DFT results

According to r2SCAN, Mg3As2 (space group R-3c) has an electron mass (in the ab plane) of 0.63 m_e and an electron mass (along c) of 0.42 m_e. At the r2SCAN level, triclinic BaCu2GeSeS3 (space group P1, no. 1) shows an electron mass (at 8° from [10−1]) of 0.37 m_e, an electron mass (at 8° from b) of 0.44 m_e and an electron mass (at 11° from [1−11]) of 0.66 m_e. According to r2SCAN, rhombohedral MgPo(BO3)2 (space group R-3, no. 148) has an electron mass (in the ab plane) of 1.6 m_e and an electron mass (along c) of 4.2 m_e. According to r2SCAN, tetragonal LiEu(SO4)2 (space group P-4n2, no. 118) has an electron mass (in the ab plane) of 7.1 m_e and an electron mass (along c) of 11 m_e. At the r2SCAN level, orthorhombic Cs3ClF6 (space group Immm, no. 71) shows an electron mass (along b) of 2.7 m_e and an electron mass (along c) of 15 m_e. According to r2SCAN, monoclinic SiO2 (space group Cm, no. 8) has an electron mass (at 6° from c) of 0.65 m_e, an electron mass (along b) of 0.66 m_e and an electron mass (at 6° from the normal to the bc plane) of 0.73 m_e. Experimentally, SiO2 (amorphous) has an electron mass of 0.5 m_e (film, tunnelling effective mass, thermally grown thin oxide, Fowler-Nordheim tunnelling). At the r²SCAN+rVV10 level, orthorhombic Cd4Te3S (space group Pmm2, no. 25) shows an electron mass (along a) of 0.11 m_e, an electron mass (along c) of 0.11 m_e and an electron mass (along b) of 0.11 m_e. At the r2SCAN level, monoclinic KScP2O7 (space group P2_1/c, no. 14) shows an electron mass (along b) of 13 m_e and an electron mass (at 3° from c) of 34 m_e.